{"formula": "wurtzite-derived ZnSiN2", "case": "inner-shell 1s electrons of N atoms, reference: TiN, in space group 225", "xc": "DFT-r2SCAN", "core-electron binding energy (CEBE) measured from the VB top [eV]": 395.58, "ΔBE [eV]": -1.59, "initial-state shift [eV]": -2.96, "screening correction to the initial-state core-level shift [eV]": 1.37}
{"formula": "wurtzite MgTe", "case": "inner-shell 3d5/2 electrons of Te atoms", "xc": "DFT-HSE06", "core-electron binding energy (CEBE) measured from the VB top [eV]": 568.36}
{"formula": "InAl7N8", "sg": "Cm", "case": "inner-shell 3d5/2 electrons of In atoms", "xc": "DFT-HSE06", "core-electron binding energy (CEBE) measured from the VB top [eV]": 439.53}
{"formula": "thortveitite-type In2Ge2O7", "sg": "C2/m", "case": "O 1s core level, reference: IrO2, in space group 136", "xc": "DFT-r2SCAN", "core-electron binding energy (CEBE) measured from the VB top [eV]": 528.39, "ΔBE [eV]": -1.61, "initial-state shift [eV]": -3.53, "screening correction to the initial-state core-level shift [eV]": 1.92}
{"formula": "ZrMo2O8", "sg": "Pmn21", "case": "Mo 3d core level, reference: molybdenum, in space group 229", "xc": "DFT-r2SCAN", "core-electron binding energy (CEBE) measured from the VB top [eV]": 229.66, "ΔBE [eV]": 1.76, "initial-state shift [eV]": -0.37, "screening correction to the initial-state core-level shift [eV]": 2.12}
{"formula": "BaPdF4", "sg": "I4/mcm", "case": "inner-shell 3d electrons of Ba atoms, reference: barium, in space group 229", "xc": "DFT-r2SCAN", "core-electron binding energy (CEBE) measured from the VB top [eV]": 779.07, "ΔBE [eV]": -1.43, "initial-state shift [eV]": -4.10, "screening correction to the initial-state core-level shift [eV]": 2.66}
{"formula": "tetragonal β-Bi2O3", "case": "inner-shell 1s electrons of O atoms", "xc": "DFT-HSE06", "core-electron binding energy (CEBE) measured from the VB top [eV]": 526.68}
{"formula": "stannite-type Cu2CdSnTe4", "case": "inner-shell 3d electrons of Sn atoms, reference: white tin, in space group 141", "xc": "DFT-r2SCAN", "core-electron binding energy (CEBE) measured from the VB top [eV]": 486.00, "ΔBE [eV]": 1.10, "initial-state shift [eV]": 0.72, "screening correction to the initial-state core-level shift [eV]": 0.38}
{"formula": "Ba2SrWO6", "sg": "R-3", "case": "W 4f7/2 core level", "xc": "DFT-HSE06", "core-electron binding energy (CEBE) measured from the VB top [eV]": 32.37}
{"formula": "MgInMoO4", "sg": "Imma", "case": "inner-shell 3d5/2 electrons of Mo atoms", "xc": "r²SCAN+U", "core-electron binding energy (CEBE) measured from the VB top [eV]": 229.12}
{"formula": "Ti3SnO8", "sg": "Immm", "case": "inner-shell 3d5/2 electrons of Sn atoms", "xc": "DFT-HSE06", "core-electron binding energy (CEBE) measured from the VB top [eV]": 481.11}
{"formula": "Ga3AlP4", "sg": "P-43m", "case": "inner-shell 2p electrons of P atoms, reference: CoP, in space group 62", "xc": "DFT-r2SCAN", "core-electron binding energy (CEBE) measured from the VB top [eV]": 127.74, "ΔBE [eV]": -1.76, "initial-state shift [eV]": -2.31, "screening correction to the initial-state core-level shift [eV]": 0.55}
{"formula": "Zn4SeS3", "sg": "P-43m", "case": "inner-shell 3d electrons of Se atoms, reference: 2H-NbSe2, in space group 194", "xc": "DFT-r2SCAN", "core-electron binding energy (CEBE) measured from the VB top [eV]": 53.26, "ΔBE [eV]": 0.16, "initial-state shift [eV]": -0.75, "screening correction to the initial-state core-level shift [eV]": 0.91}
{"formula": "MgCuP", "sg": "P4/nmm", "case": "inner-shell 2p electrons of Cu atoms, reference: copper, in space group 225", "xc": "DFT-r2SCAN", "core-electron binding energy (CEBE) measured from the VB top [eV]": 933.87, "ΔBE [eV]": 1.17, "initial-state shift [eV]": 0.70, "screening correction to the initial-state core-level shift [eV]": 0.47}
{"formula": "delafossite AgAlO2", "sg": "R-3m", "case": "inner-shell 2p electrons of Al atoms, reference: aluminium, in space group 225", "xc": "DFT-r2SCAN", "core-electron binding energy (CEBE) measured from the VB top [eV]": 72.60, "ΔBE [eV]": -0.10, "initial-state shift [eV]": -2.08, "screening correction to the initial-state core-level shift [eV]": 1.98}
{"formula": "Ga7AlSb8", "sg": "F-43m", "case": "inner-shell 2p3/2 electrons of Al atoms", "xc": "DFT-HSE06", "core-electron binding energy (CEBE) measured from the VB top [eV]": 73.09}
{"formula": "Zr3SiO8", "sg": "I-42m", "case": "inner-shell 1s electrons of O atoms", "xc": "DFT-HSE06", "core-electron binding energy (CEBE) measured from the VB top [eV]": 526.78}
{"formula": "CuNbO3F", "sg": "P-1", "case": "inner-shell 3d electrons of Nb atoms, reference: niobium, in space group 229", "xc": "DFT-r2SCAN", "core-electron binding energy (CEBE) measured from the VB top [eV]": 205.07, "ΔBE [eV]": 2.77, "initial-state shift [eV]": 0.96, "screening correction to the initial-state core-level shift [eV]": 1.81}
{"formula": "BaSr4O5", "sg": "C2/m", "case": "inner-shell 1s electrons of O atoms, reference: IrO2, in space group 136", "xc": "DFT-r2SCAN", "core-electron binding energy (CEBE) measured from the VB top [eV]": 527.13, "ΔBE [eV]": -2.87, "initial-state shift [eV]": -4.30, "screening correction to the initial-state core-level shift [eV]": 1.44}
{"formula": "stannite-type Cu2ZnGeSe4", "case": "inner-shell 3d electrons of Se atoms, reference: 2H-NbSe2, in space group 194", "xc": "DFT-r2SCAN", "core-electron binding energy (CEBE) measured from the VB top [eV]": 54.34, "ΔBE [eV]": 1.24, "initial-state shift [eV]": 0.96, "screening correction to the initial-state core-level shift [eV]": 0.28}
{"formula": "wurtzite AlN", "case": "inner-shell 1s electrons of N atoms, reference: TiN, in space group 225", "xc": "DFT-r2SCAN", "core-electron binding energy (CEBE) measured from the VB top [eV]": 394.84, "ΔBE [eV]": -2.33, "initial-state shift [eV]": -3.96, "screening correction to the initial-state core-level shift [eV]": 1.63}
{"formula": "Al3BN4", "sg": "Cm", "case": "inner-shell 1s electrons of N atoms, reference: TiN, in space group 225", "xc": "DFT-r2SCAN", "core-electron binding energy (CEBE) measured from the VB top [eV]": 395.23, "ΔBE [eV]": -1.94, "initial-state shift [eV]": -3.56, "screening correction to the initial-state core-level shift [eV]": 1.62}
{"formula": "Sr2Nb2O7", "sg": "Cmc21", "case": "inner-shell 3d electrons of Nb atoms, reference: niobium, in space group 229", "xc": "DFT-r2SCAN", "core-electron binding energy (CEBE) measured from the VB top [eV]": 204.64, "ΔBE [eV]": 2.34, "initial-state shift [eV]": 0.43, "screening correction to the initial-state core-level shift [eV]": 1.91}
{"formula": "MgZnSe2", "sg": "P-4m2", "case": "inner-shell 2p3/2 electrons of Mg atoms", "xc": "DFT-HSE06", "core-electron binding energy (CEBE) measured from the VB top [eV]": 48.95}